DFT results

RPBE//r2SCAN+rVV10 gives the etch reaction YF3(s) + 2 CH4(g) → YF(CH3)2(g) + 2 HF(g) of bulk solid YF₃ (Pnma) (remark: only r2SCAN+rVV10 has a lab check's verdict) an overall reaction energy per atom removed of 7.95 eV.
r2SCAN+rVV10 predicts that a free-standing (0001) film of 12 cation layers cut from layered hexagonal (P63/mmc) AlN (indexed on a 3.3 × 3.3 × 4.1 Å cell, bare) (remark: not checked against measurements) has an out-of-plane distance between metal-ion layers 1 and 2, numbered from each free surface and averaged over the two of 2.001 Å, an out-of-plane distance between metal-ion layers 2 and 3, numbered from each free surface and averaged over the two of 2.072 Å, an out-of-plane distance between metal-ion layers 3 and 4, numbered from each free surface and averaged over the two of 2.058 Å, an out-of-plane distance between metal-ion layers 4 and 5, numbered from each free surface and averaged over the two of 2.060 Å, an out-of-plane distance between metal-ion layers 5 and 6, numbered from each free surface and averaged over the two of 2.059 Å and an out-of-plane distance between metal-ion layers 6 and 7, numbered from each free surface and averaged over the two of 2.059 Å.
r2SCAN gives interstitial hydrogen near the interface of SiO₂ with Si₀.₇₅Ge₀.₂₅(001) pseudomorphically strained to Si (5.4 Å into the amorphous SiO2 from interface 1, bonded to 1 O at charge +1, bonded to 1 Si at charge -1, Fermi level at the VBM of Si0.75Ge0.25, against H2 molecules) (remark: one site in one model; not checked against measurements) an E_f (q = +1) of 1.76 eV and an E_f (q = 0) of 2.25 eV.
r2SCAN predicts that an O atom (bonded to 3 In; 3.43 Å from the defect) at an O vacancy holding two H (charge +2; as one H on metal and a hydroxyl; the missing O was bonded to 4 In; nearest metals In at 1.9 Å, In at 2.2 Å, In at 2.3 Å, In at 2.5 Å and In at 3.7 Å) in a-In₂O₃ (remark: not checked against measurements; a learned potential made the glass; without the cell's charged background, about 0.2 eV higher per unit of positive charge; with the core hole its sign may differ) has an initial-state O 1s core-level shift (CLS) from the mean O binding energy in the defect-free film of -0.01 eV and an initial-state contribution to the O 1s binding energy shift, referenced to the same atom with no defect present of 0.08 eV.
r2SCAN predicts that an In atom (bonded to 6 O; 3.52 Å from the defect) at interstitial H (charge -1; as H on metal; nearest metals Ga at 1.7 Å, Zn at 1.7 Å, Zn at 2.8 Å, Ga at 3.1 Å and Zn at 3.2 Å) in a-InGaZnO₄ (remark: such values missed their lab check, which had only other elements; a learned potential made the glass; usually not the lowest form at this charge) has a ¹¹⁵In quadrupolar coupling constant C_Q of -210 MHz and an EFG asymmetry parameter η of 0.64.
harmonic transition-state theory on optB88-vdW//rev-vdW-DF2 gives the formation of MoO(NH₂)Cl₃* and Cl* from MoO(NH₂)Cl₄* on the Mo/N-terminated β-Mo₂N(001) slab (remark: the same calculation in rev-vdW-DF2 missed its lab check on barriers) a log10 of the forward rate constant in s⁻¹ at 200 °C of 12.1, a log10 of the forward rate constant in s⁻¹ at 300 °C of 12.2, a log10 of the forward rate constant in s⁻¹ at 400 °C of 12.3 and a 300 °C reverse rate constant per site at unit coverages, log10(k/s⁻¹) of -10.2.
HSE06+rVV10 on r2SCAN+rVV10 geometries predicts that one Mo atom on free-standing pristine monolayer 1T-SnS2 (remark: not checked against measurements; assumes that the spin changes freely) has a through-sheet diffusion barrier from the deepest site of 3.62 eV.
transition-state theory on HSE06-D3(BJ)//r2SCAN+rVV10 gives the reaction SiMe2(NMe2)2 → SiMe2(NMe2)* + NMe2* (SiMe2(NMe2)2 = bis(dimethylamino)dimethylsilane) on amorphous WO₃ surface bearing 4.1 OH groups per square nanometer, a model of the native oxide on W metal (1.46 nm² cell, gas at 10 Pa) (remark: r2SCAN+rVV10 missed its lab check on sticking probabilities; one patch of a glass that a learned potential made; with estimated vibrations) a log k (base 10, k in s⁻¹) for the surface reaction from the adsorbed state at 250 °C of 7.4.